Computed values

Task: estimate the rev-vdW-DF2 result for Co_5 cluster on monolayer WS2 (lowest total energy among the structures sampled, no cluster-surface reaction) (remark: the same calculation in r2SCAN+rVV10 missed its lab check).
Answer: per-atom dissociation energy of the supported cluster into isolated adatoms 0.64 eV, single-atom removal energy, referenced to an isolated adatom on the surface 0.68 eV, energy per metal atom referenced to the bulk phase of the metal 2.02 eV and mean adsorption energy per atom relative to free atoms (positive = exothermic) 3.15 eV